{"formula": "MoCl5 adsorbed on amorphous HfO2 (F: 6.7 nm⁻²)", "case": "adsorbed as the whole molecule, 0.84 per square nanometre", "xc": "ωB97M-V//r2SCAN+rVV10", "remark": "not checked against measurements; partly dissociated, with a bond stretched by over 18%; one small patch, and a learned potential made the glass; the surface is metastable, as it has a lower form; a bond of the surface opens", "adsorption energy, negative when adsorption is favourable [eV]": -2.09}
{"formula": "zirconium–oxygen bond rupture by H2O2 in water, with the oxygen–oxygen bond preserved, for the Zr(OSiH3)2(OH)–OSiH3 cluster representing zirconium silicate", "case": "3 extra explicit H2O, [etchant] = 1 M, incoming ligand coordinates to the metal first", "xc": "ωB97M-V/SMD//B3LYP-D4", "remark": "this method missed its lab check; the change with temperature is unreliable; the metal has fewer neighbors than in many solids, so may react far more easily than its film; the metal may hold too few waters; ωB97M-V's barriers on metals are below measured ones; forms with a further bridge, which can be much lower, were left out", "activation free energy at 80 °C (largest rise from the reactants or any earlier minimum) [kJ mol⁻¹]": 38.3, "log10 of the Eyring rate constant per bond (s⁻¹) at 80 °C and 1 M etchant": 7.2}
{"formula": "amorphous SiO2 on an amorphous InGaZnO4 substrate (structural model 2)", "case": "Si atom (bonded to 3 O at 1.63 to 1.65 Å and 1 Si at 2.37 Å; 1.4 Å from the defect's centre; 5.6 Å into the amorphous SiO2 from the interface) at an O vacancy (charge 0; 5.7 Å into the amorphous SiO2 from the interface) in a stack", "xc": "PBEsol ΔSCF on HSE06 geometries", "remark": "atoms' shifts narrowly missed their lab check; one small model of the interface; the frozen core made Si's shifts 12% too large in test molecules", "ΔBE (Si 2p, same atom, with defect minus without) [eV]": -0.59, "initial-state Si 2p binding energy shift relative to the same atom in the defect-free structure [eV]": -0.19, "final-state term of ΔEB(Si 2p) relative to the same atom in the defect-free model [eV]": -0.40}
{"formula": "amorphous silicon oxycarbide with 9% C and no H (modelled as Si42C10O64)", "case": "reaction Si-C + HCl → Si-Cl + H-C of one molecule with one Si-C bond, at one 1.89 Å bond picked as typical, with the attacked Si bonded to 3 O and 1 C, and the leaving C to 4 Si at angles of 107°, 114° and 117° to the bond, in the product", "xc": "r2SCAN+rVV10", "remark": "the glass is a bond-switching model", "net Bader charge of the silicon atom under attack [e]": 3.16, "Bader charge on the leaving C atom [e]": -2.07, "Bader charge q of the Cl from the incoming molecule [e]": -0.74, "Bader charge on the transferred H atom [e]": -0.04}